Crystal & Case & Method & Remark & Free energy change of the reaction at 25 °C with every gaseous species at 1 bar [eV] & Free energy change of the reaction at 400 °C with every gaseous species at 1 bar [eV] & Free energy change of the reaction at 900 °C with every gaseous species at 1 bar [eV] \\
\hline
In$_2$O$_3$ with an amorphous structure & reaction In-O + HCl → In-Cl + H-O of one molecule with one In-O bond, one 2.21 Å bond, chosen for its low-lying saddle point, between the attacked In (bonded to 5 O) and the leaving O (bonded to 4 In, at 91°, 97° and 155° to the bond) & r2SCAN+rVV10 & this method missed its lab check on reaction energies; a learned potential made the glass; other bonds change too; the search is unsure in glasses with a metal; the molecule falls apart with no barrier; includes a lasting rearrangement of the glass & 0.47 & 1.07 & 1.85 \\
La$_2$Hf$_2$O$_7$ with an amorphous structure & reaction La-O + HF → La-F + H-O of one molecule with one La-O bond, at one 2.43 Å bond chosen for a low-lying TS, where the attacked La has 5 O neighbors and the leaving O has 1 Hf and 2 La, at 118° and 129° to the bond & r2SCAN+rVV10 & this method missed its lab check on reaction energies; a learned potential made the glass; other bonds change too; the search is unsure in glasses with a metal; the molecule falls apart with no barrier; the attacked bond doesn't fully break & -1.49 & -1.02 & -0.42 \\
amorphous sp²-BN & reaction B-N + H2S → B-SH + H-N of one molecule with one B-N bond, a single typical 1.46 Å bond between the attacked B (bound to 3 N) and the leaving N (bound to 3 B, angles to the bond 121° and 129°) & r2SCAN+rVV10 & this method missed its lab check on reaction energies; the glass is a bond-switching model & 1.03 & 1.67 & 2.49 \\
HfSiO$_4$ with an amorphous structure & reaction Si-O + H2S → Si-SH + H-O of one molecule with one Si-O bond, for one 1.6 Å Si–O bond chosen for its low-energy transition state, attacked Si coordinated by 4 O, leaving O by 2 Si, Si–O–Si angle 130° & r2SCAN+rVV10 & this method missed its lab check on reaction energies; a learned potential made the glass; the search is unsure in glasses with a metal; the molecule splits at another bond first; the attacked bond doesn't fully break & 0.38 & 1.01 & 1.81 \\
amorphous SiOCN with 11% H (modelled as Si40O40N18C10H14) & reaction Si-O + H2S → Si-SH + H-O of one molecule with one Si-O bond, at one 1.63 Å bond picked for a low transition state, with the attacked Si bonded to 4 O, and the leaving O to 2 Si at an angle of 156° to the bond & r2SCAN+rVV10 & this method missed its lab check on reaction energies; the glass is a bond-switching model & 0.83 & 1.46 & 2.25 \\
Sc$_2$O$_3$ with an amorphous structure & reaction Sc-O + HF → Sc-F + H-O of one molecule with one Sc-O bond, for one 2.04 Å Sc–O linkage taken as typical, its attacked Sc having 5 bonds to O and its outgoing O bridging 4 Sc at 88°, 89° and 134° to the linkage & r2SCAN+rVV10 & this method missed its lab check on reaction energies; a learned potential made the glass; other bonds change too; the search is unsure in glasses with a metal; the molecule falls apart with no barrier; the attacked bond doesn't fully break & -0.27 & 0.33 & 1.11 \\